DFT results

Within PBEsol on HSE06 geometries, an O vacancy (charge -2; 3.5 Å into the monoclinic HfO2 from the interface; nearest its centre are Hf at 1.8 Å, Hf at 1.9 Å and Hf at 2.0 Å) in a stack of monoclinic HfO2(001) on amorphous SiO2 (remark: atoms' shifts narrowly missed their lab check; one small model of the interface) is found to have an initial-state Hf 4f XPS shift produced by the defect at a single atomic site 3.6 Å from its center of -0.62 eV, an initial-state O 1s XPS shift produced by the defect at a single atomic site 3.6 Å from its center of -0.42 eV and an initial-state Hf 4f XPS shift produced by the defect at a single atomic site 3.7 Å from its center of -0.43 eV.
Within PBEsol on HSE06+D3(BJ) geometries, an O vacancy (charge 0; 4.2 Å into the amorphous HfO2 from the interface; nearest its centre are Hf at 2.0 Å, O at 2.1 Å and Hf at 2.1 Å) in a stack of a-HfO2 on monolayer MoS2 (remark: atoms' shifts narrowly missed their lab check; one small model of the interface) is found to have an initial-state Hf 4f XPS shift produced by the defect at a single atomic site 2.0 Å from its center of 0.23 eV, an initial-state O 1s XPS shift produced by the defect at a single atomic site 2.1 Å from its center of 0.48 eV, an initial-state Hf 4f XPS shift produced by the defect at a single atomic site 2.1 Å from its center of -0.10 eV, an initial-state Hf 4f XPS shift produced by the defect at a single atomic site 2.3 Å from its center of 0.11 eV, an initial-state O 1s XPS shift produced by the defect at a single atomic site 2.4 Å from its center of 0.30 eV and an initial-state O 1s XPS shift produced by the defect at a single atomic site 2.9 Å from its center of 0.13 eV.